{"formula": "bct In(110) on a cubic Mo₃Ge(110) substrate, coincidence cell 3", "xc": "r2SCAN+rVV10", "separation work [J/m^2]": 3.33, "shortest nearest-neighbor distance across the interface [angstrom]": 2.82, "contact potential [eV]": 0.172}